First-principles data

Ba2P2TeO9 (P-1)
functional: r2SCAN meta-GGA
shear modulus: 26.5 GPa
modulus of elasticity: 68.4 GPa
Poisson's ratio: 0.29
mass density: 4.69 g/cm³
bulk modulus: 53.5 GPa
elastic anisotropy index Aᵁ: 1.4

La2BiNiO6 (P21/c)
functional: r²SCAN+U
nearest-neighbour bond length d(Ni–O): 2.08 Å
nearest-neighbour bond length d(Bi–O): 2.23 Å
nearest-neighbour bond length d(La–O): 2.39 Å